Computed values

## cadmium sulfide (CdS) (space group R3m), +2.25% equibiaxial strain in (0001), other strain components zero
r2SCAN results
ΔE vs. the undeformed cell: 10.53 meV atom⁻¹
avg. in-plane stress (+ = tension): 2.816 GPa

## h-magnesium oxide, +1.5% equibiaxial strain in (11-20), other strain components zero
PBEsol results
ΔE vs. the undeformed cell: 4.387 meV atom⁻¹
avg. in-plane stress (+ = tension): 4.159 GPa

## CdMgSTe (space group Pmm2), -1.5% biaxial strain in the (100) plane
r2SCAN results
ΔE vs. the undeformed cell: 3.096 meV atom⁻¹
avg. in-plane stress (+ = tension): -1.141 GPa

## Ge2STe (space group Cm), +1% equibiaxial strain in (001), other strain components zero
LDA results
ΔE vs. the undeformed cell: 1.501 meV atom⁻¹
avg. in-plane stress (+ = tension): 1.035 GPa

## SiGe (space group Imm2), -1.6% (001) biaxial strain
LDA results
ΔE vs. the undeformed cell: 5.602 meV atom⁻¹
avg. in-plane stress (+ = tension): -2.533 GPa

## half-Heusler TiPtGe (space group F-43m), +3% biaxial strain in the (110) plane, other dimensions held
r2SCAN results
ΔE vs. the undeformed cell: 35.00 meV atom⁻¹
avg. in-plane stress (+ = tension): 9.920 GPa

## Sn3Pb3Si2 (space group P3m1), +1% (0001) biaxial strain
PET-OMat-S (machine-learned potential) results
ΔE vs. the undeformed cell: 1.340 meV atom⁻¹
avg. in-plane stress (+ = tension): 0.638 GPa

## WC-type tantalum carbide (space group P-6m2), +2.25% shear deformation between [11-20] and [1-100]
PET-OMat-S (machine-learned potential) results
ΔE vs. the undeformed cell: 2.580 meV atom⁻¹
shear stress: 3.271 GPa

## Hf2TiS6 (space group P-3m1), +1% (0001) biaxial strain
rVV10 results
ΔE vs. the undeformed cell: 2.128 meV atom⁻¹
avg. in-plane stress (+ = tension): 1.545 GPa

## Sr3Ti2ZrO9 (space group P-3m1), +2.4% biaxial strain in the (0001) plane, other dimensions held
PET-OMAD-S+D3(BJ) (machine-learned potential) results
ΔE vs. the undeformed cell: 17.35 meV atom⁻¹
avg. in-plane stress (+ = tension): 8.966 GPa

## Sc2AlN3 (space group P-3m1), +1.6% (0001) biaxial strain
PET-OMat-S (machine-learned potential) results
ΔE vs. the undeformed cell: 7.921 meV atom⁻¹
avg. in-plane stress (+ = tension): 7.371 GPa

## HgBeZn2S2Se2 (space group P2), +3% shear deformation between [001] and [010]
PET-MAD-S 1.6 (machine-learned potential) results
ΔE vs. the undeformed cell: 2.015 meV atom⁻¹
shear stress: 1.059 GPa